Computed values

compound, system, method, remark, result
low-density amorphous form of SiO2, one NH3 molecule, transition-state theory on PBE0-D3(BJ) on r²SCAN+rVV10 geometries, "not checked against measurements; the glass is a bond-switching model; uncertain by an order of magnitude or more; a real film may be far more permeable; in some cells the top is approximate, as no saddle converged, or what the saddle joins is unconfirmed, or a lower path may be missing, or one of the path's saddles is unconfirmed, so the barrier may be too low", "log10 of the permeability in mol/(m s Pa) (dilute gas, 200 °C, median over 5 cells) -13.7; log10 of the permeability in mol/(m s Pa) (dilute gas, 400 °C, median over 5 cells) -13.9; log10 of the permeability in mol/(m s Pa) (dilute gas, 900 °C, median over 5 cells) -13.9"
amorphous HfO2 with 6.7 OH per nm², "full inhibitor layer of hexamethyldisilazane (bound by SiMe3(NHSiMe3) + H* → SiC3H9* + SiC3H11N), 1.19 nm² cell, 2.5 molecules per nm²", r²SCAN+rVV10, one patch of a glass that a learned potential made; this layer may not form, mean length of the Si-O bonds to the surface 1.66 Å; mean Bader charge of a molecule's largest adsorbed fragment 0.84 e; change in the cell's dipole moment from the uninhibited surface (positive if its positive end points outward) 0.16 e Å
(110)-oriented α-PdCl2, "vacancy left by removing a top Pd atom (originally bonded to 4 Cl) and 2 Cl, cell area 1.55 nm²", r²SCAN+rVV10, not checked against measurements, change in energy once the other metal atoms can change sites -1.26 eV
product complex of the gas-phase silylation Ru(acac)2(CO)2 + Si2H6 → Ru(SiH3)(acac)(CO)2 + SiH3OC(CH3)(CHC(CH3)(O)), singlet; acac: acetylacetonate, ωB97M-V//ωB97X-D3(BJ), not checked against measurements, enthalpy at 298 K relative to the separated reactants -76.7 kJ/mol